Calculated properties

- reaction RuO(cymene)* → Ru(cymene)* + O* on Ru(10-15), cymene: p-cymene: r2SCAN+rVV10//rev-vdW-DF2 (remark: the same calculation in rev-vdW-DF2 missed its lab check; a bond is so stretched that an adsorbate may be little more than its pieces; the barrier may be far too high, as the path may not begin at the reactant's lowest pose) activation barrier from the adsorbed reactant 0.54 eV